Computed values

P substituting for Si in SnGeSi in P-3m1 (1 in 8) was studied in DFT-r2SCAN, where its electronic DOS in a window of about ±0.4 eV centered on the Fermi energy equals 0.123 states/eV per atom.
B1 ZrN was studied in AM05, where its electronic DOS in a window of about ±0.4 eV centered on the Fermi energy equals 0.315 states/eV per atom.
Hf$_{4}$N$_{3}$ in #139 was studied in DFT-PBEsol, where its electronic DOS in a window of about ±0.4 eV centered on the Fermi energy equals 0.430 states/eV per atom.
The Zr$_{Nb}$ defect in HfNb$_{2}$CN$_{2}$ in #164 (25% Zr) was studied in WC, where its electronic DOS in a window of about ±0.4 eV centered on the Fermi energy equals 0.328 states/eV per atom.
Within DFT-PBE, a neutral Hf vacancy (site 1 of 2) in a sheet of Hf2Te3S3 (32-atom cell) is found to have an electronic DOS in a window of about ±0.4 eV centered on the Fermi energy of 0.161 states/eV per atom.
Within DFT-r2SCAN, a Ba dopant on a Th site in B4 Th1 W1 in Cmmm, #65 (1 in 4) is found to have an electronic DOS in a window of about ±0.4 eV centered on the Fermi energy of 0.229 states/eV per atom.
Within DFT (LDA), Au$_{2}$PdSn$_{3}$ in #164 is found to have an electronic DOS in a window of about ±0.4 eV centered on the Fermi energy of 0.380 states/eV per atom.
A neutral Ir-on-Al antisite in Al2Ir in P4/mmm (24-atom cell) was studied in PW91, where its electronic DOS in a window of about ±0.4 eV centered on the Fermi energy equals 0.332 states/eV per atom.